According to DFT (r2SCAN), TbFeC2 (Amm2) has a g(E_F) of 0.033 per eV per atom.
At the DFT (r2SCAN) level, La2Zr2O7 (Fd-3m) shows a bulk elastic modulus of 170 GPa. Measurements on it find a bulk modulus of 171 GPa (pyrochlore, 298 K, value for fully dense material, ultrasonic pulse-echo).
According to DFT (r2SCAN), Sr2Ru2O7 (Fd-3m, no. 227) has a plasma energy of 1.31 eV, a r.m.s. Fermi speed of 1.94 ×10⁵ m/s, a figure of merit ρ_0λ of 63.4 ×10⁻¹⁶ Ω m² and a charge-current spin polarization P_j of -7 %.
According to DFT (r2SCAN), Li4Sm3HoSe8 (R-3m, no. 166) has an E_above_hull of 2 meV atom⁻¹ and a mass density of 5.54 g/cm³.
At the DFT (r2SCAN) level, V3FeRu2 (Cmmm, no. 65) shows a mean V Bader volume of 9.7 Å3, a mean Fe Bader volume of 13.2 Å3 and a mean Ru Bader volume of 17.8 Å3.
At the hybrid DFT (HSE06) level, soluble anhydrite (CaSO4) (P6222, no. 180) shows a calculated smallest valence-to-conduction band separation at the same k-point of 7.60 eV and a calculated E_g (with SOC) of 7.60 eV.
At the r2SCAN+rVV10 level, Cs2EuI4 (I4/mmm) shows a N_v at 300 K of 1.7e+21 cm⁻³, an energy separation to the next valence band of the same spin of 0.00 eV and an absolute energy difference between the majority- and minority-spin VBMs of 2.76 eV.
At the r2SCAN shifted to the HSE06 gap level, Li5PuSe4 (Immm, no. 71) shows a refractive index in the long-wavelength limit of 2.10, an ε_inf of 4.40, an index of refraction n for 589 nm light of 2.17, a Δn (long-wavelength limit) of 0.109, a birefringence (λ = 589 nm) of 0.134 and a constringence of 19.